Calculated properties

HSE06//r2SCAN+rVV10 run on hydroxylated bixbyite In₂O₃ (111) slab, 3.4 bridging OH per nm², 2.3 OH per nm² replaced by Cl, removal of one surface atom as InCl3(g), surface unit cell of 1.78 nm² (remark: not checked against measurements; an upper bound) finished: energy of removal at the most favourable site found, using surface ligands where any are needed = 7.12 eV